Simulation summary

[HSE06 hybrid DFT] θ-alumina [C2/m, #12], H–Mg complex (H(i)–Mg(Al)), charge +1, spin 1/2, on the Al site with 6 O at a mean 1.93 Å, about C1 symmetry, nucleus: O with 2 Al at 1.83 to 1.98 Å and 1 Mg at 2.11 Å, with the most spin (remark: HSE06, which gave the structure, may spread the hole too far): integrated p spin density inside the atomic PAW sphere = 0.645 electrons
[HSE06 hybrid DFT] wurtzite aluminum nitride, Ga–Ca complex (Ga(Al)–Ca(Al)), charge 0, spin 1/2, about C1 symmetry, nucleus: N with 3 Al at 1.88 to 1.90 Å and 1 Ga at 1.91 Å, 2.85 Å from the atom with the most spin: integrated p spin density inside the atomic PAW sphere = 0.047 electrons
[HSE06 hybrid DFT] monoclinic gallium oxide, Zn–Fe complex (Zn(Ga)–Fe(Ga)), charge +1, spin 3/2, on the Ga site with 4 O at a mean 1.84 Å and the Ga site with 6 O at a mean 2.00 Å, about C1 symmetry, nucleus: O with 1 Fe at 1.86 Å and 2 Ga at 1.89 Å, 1.86 Å from the atom with the most spin (remark: the ground state is unsure): integrated p spin density inside the atomic PAW sphere = 0.018 electrons
[HSE06 hybrid DFT] h-boron nitride, vacancy–O complex (Vac(B)–O(N)), at the measured lattice, charge -1, spin 1/2, about C2v symmetry, nucleus: O with 2 B at 1.36 to 1.37 Å, part of the defect, 2.71 Å from the atom with the most spin: integrated p spin density inside the atomic PAW sphere = -0.001 electrons